Simulation summary

Formula; System; Theory; Remark; Result
parallel bilayer MoSi2N4, AbBcBbA BcCaCcB → AbBcBbA CaAbAaC sliding; at -4% biaxial strain, sites lettered from the bottom, anions in capitals; DFT (LDA); "not checked against measurements; the LDA lacks long-range dispersion"; interlayer adhesion energy 8.19 meV/Å^2
SnSe2/In2Te3 heterobilayer with polar α-In2Se3-type In2Te3; 2×2 on √3×√3 cells, rotated by 30°, the polar layer strained to fit, the polar layer's dipole towards SnSe2, which lies on its fourfold side; rev-vdW-DF2; "not checked against measurements; rough, as the gap is nearly or fully closed; sensitive to the choice of valence shells"; "interlayer adhesion energy 13.59 meV/Å^2; vertical separation between the closest atomic planes of neighboring layers 3.430 Å"
bilayer of GaSe-type GaInS2 (S-Ga-In-S from the bottom) on GaSe sliding from AbbA BaaB to AbbA CbbC stacking; sites lettered from the bottom, anions in capitals, strained to a common lattice; optB86b-vdW; "not checked against measurements; sensitive to the choice of valence shells"; "interlayer binding energy (in AbbA CbbC stacking) 18.87 meV/Å²; barrier to interlayer sliding starting from AbbA CbbC stacking 17.44 meV per unit cell; sliding barrier per area (out of AbbA CbbC stacking) 1.433 meV/Å²; ΔEs per unit cell, starting from AbbA BaaB stacking 13.57 meV per unit cell; peak interlayer shear stress (out of AbbA CbbC stacking) 333 MPa"
4-layer InSe stack with AbbA BaaB AbbA BaaB stacking; sites lettered from the bottom, anions in capitals; optB86b-vdW; "not checked against measurements; sensitive to the choice of valence shells"; layer-layer binding energy per vdW interface 18.50 meV/Å^2
antiparallel HfS2 bilayer undergoing an interlayer translation from the AbC AcB to the AbC BaC registry; at -4% biaxial strain, sites lettered from the bottom, anions in capitals; optB86b-vdW; "not checked against measurements; this method probably binds layers somewhat too strongly"; "interlayer adhesion energy 22.66 meV/Å^2; activation energy for interlayer sliding 10.78 meV per unit cell; lateral sliding barrier divided by the in-plane cell area 1.035 meV/Å^2"
heterostructure of monolayer ZrSe2 on polar monolayer CuBiP2Se6; √3×√3 on 1×1 cells, rotated by 30°, the polar layer strained to fit, the polar layer's dipole away from ZrSe2, which lies on its side without the Cu; optB86b-vdW; "not checked against measurements; sensitive to the choice of valence shells"; "interlayer adhesion energy 22.04 meV/Å^2; vertical separation between the closest atomic planes of neighboring layers 3.070 Å"
parallel bilayer of CdI2-type ZnCl2 sliding from AbC AbC to AbC BcA stacking; sites lettered from the bottom, anions in capitals; DFT (LDA); "not checked against measurements; the LDA lacks long-range dispersion"; binding energy between the layers in AbC AbC stacking 6.94 meV/Å^2
GaSe multilayer of 4 layers stacked AbbA-CaaC-BccB-CbbC; sites lettered from the bottom, anions in capitals; rev-vdW-DF2; "not checked against measurements; sensitive to the choice of valence shells"; layer-layer binding energy per vdW interface 15.58 meV/Å^2